Simulation summary

Task: estimate the r2SCAN result for Ge2ON2 (#36).
Answer: shear modulus G 62.3 GPa, Young's modulus E 131 GPa, ν 0.05, density ρ 4.81 g cm⁻³, inverse volume compressibility 31.6 GPa and universal elastic anisotropy index 2.9

Q: What does r2SCAN give for RhZn2Ga (P63/mmc)?
A: The average volume per atom is 15 Å³/atom.